First-principles data

BaHgIn3 in I-4m2 | GGA-PBEsol | lowest ω_opt(Γ) (< 0 if imaginary): 22.30 1/cm
MgNbVO₂F₈ in Cm | MACE-MPA-0+D3(BJ) (machine-learned potential) (remark: doubtful: it relaxed to a cell whose proportions differ from the given one's by over 8%) | lowest ω_opt(Γ) (< 0 if imaginary): 54.68 1/cm
LaPtI in P3̄m1 | MACE-MPA-0+D3(BJ) (machine-learned potential) | lowest ω_opt(Γ) (< 0 if imaginary): 37.87 1/cm
ramsdellite TiO2 in Pnma | PET-OMAD-S (machine-learned potential) | lowest ω_opt(Γ) (< 0 if imaginary): 49.73 1/cm
ScInAl2N4 in P-4m2 | SevenNet-0 (machine-learned potential) | lowest ω_opt(Γ) (< 0 if imaginary): 119.8 1/cm
VAu₄ in I4/mmm, -3% (001) biaxial strain | r²SCAN | lowest ω_opt(Γ) (< 0 if imaginary): 28.05 1/cm
LaFClI in R3m, +0.75% (0001) biaxial strain | rVV10 | lowest ω_opt(Γ) (< 0 if imaginary): 76.10 1/cm
ordered Sc₀.₅Al₀.₅N in R3̄m | GGA-PBEsol | lowest ω_opt(Γ) (< 0 if imaginary): 217.2 1/cm | mean electronic dielectric constant ε∞: 8.046 | long-wavelength index of refraction (isotropic average): 2.837 | birefringence n∥ − n⊥ relative to the optic axis: -0.026
GeSn9 in R3m, +3% biaxial strain in the (0001) plane, other dimensions held | GGA-PBEsol | lowest ω_opt(Γ) (< 0 if imaginary): 25.56 1/cm
Fe₅Ge in P3̄m1 | HSE | lowest ω_opt(Γ) (< 0 if imaginary): 131.6 1/cm
Ba2CrSbO6 in C2/m, on the lattice of Sr2CrSbO6 | r²SCAN | lowest ω_opt(Γ) (< 0 if imaginary): 146.3 1/cm
Y₃ScO₆ in R3̄, -1% [112̄0] uniaxial strain | r²SCAN | lowest ω_opt(Γ) (< 0 if imaginary): 107.9 1/cm | mean electronic dielectric constant ε∞: 3.857 | long-wavelength index of refraction (isotropic average): 1.964